Computed values

Task: estimate the RPBE on r2SCAN+rVV10 geometries result for a short-circuited CoSi2(001)/Hf0.5Zr0.5O2(100)/CoSi2(001) heterostructure with Si-terminated CoSi2 and with Hf0.5Zr0.5O2 in the tetragonal P42/nmc phase (8 cation planes thick, ordered alloy, clamped to the polar phase's lattice, pseudocubic indices, fourfold axis in the plane along the polar phase's long axis, fluorite-type CoSi2 strained to fit the film, abrupt single-domain model) (remark: not checked against measurements; the electrode is strained by up to 5.1%; the film didn't stay uniform, so its phase and any polarization are only the starting ones).
Answer: total energy of the capacitor minus that of its polar-film counterpart 35 meV per formula unit

Task: estimate the PBEsol on r2SCAN+rVV10 geometries result for a W(110)/m-Hf0.5Zr0.5O2(001) (P21/c)/W(110) capacitor under short-circuit boundary conditions (8 cation planes thick, ordered alloy, clamped to the polar phase's lattice, twofold axis a along the polar phase's long axis, bcc W strained to fit the film, abrupt single-domain model) (remark: not checked against measurements).
Answer: total energy of the capacitor minus that of its polar-film counterpart -10 meV per formula unit and part of the energy relative to the polar capacitor that comes from the two interfaces and the field 0.38 J/m²

Task: estimate the RPBE on r2SCAN+rVV10 geometries result for a shorted capacitor of monoclinic (P21/c) HfO2 (001) between Si-ended CoSi2(001) electrodes (8 cation planes thick, clamped to the polar phase's lattice, twofold axis a along the polar phase's long axis, fluorite-type CoSi2 strained to fit the film, abrupt single-domain model) (remark: not checked against measurements; the electrode is strained by up to 5.6%).
Answer: total energy of the capacitor minus that of its polar-film counterpart -76 meV per formula unit and part of the energy relative to the polar capacitor that comes from the two interfaces and the field 0.01 J/m²

Q: What does r2SCAN+rVV10 give for a short-circuited CoSi2(001)/ZrO2(100)/CoSi2(001) heterostructure with Si-terminated CoSi2 and with ZrO2 in the tetragonal P42/nmc phase (8 cation planes thick, clamped to the polar phase's lattice, pseudocubic indices, fourfold axis in the plane along the polar phase's long axis, fluorite-type CoSi2 strained to fit the film, abrupt single-domain model) (remark: not checked against measurements; the film's middle turned polar)?
A: The total energy of the capacitor minus that of its polar-film counterpart is -1 meV per formula unit.